Computed values

Tb<sub>2</sub>PdSb<sub>4</sub> [No. 115] | r²SCAN | electrical resistivity at 300 K: 35.0 micro-ohm cm
ZrSnTe [No. 129] | r²SCAN | crystallographic density D<sub>x</sub>: 7.61 g/cm³ | decomposition energy (negative if stable): -31 meV atom⁻¹ | cohesive energy per atom: 4.52 eV per atom | DOS at the Fermi level: 0.22 per eV per atom [experiment: density = 7.826 g/cm³ (tetragonal, calculated from X-ray cell)]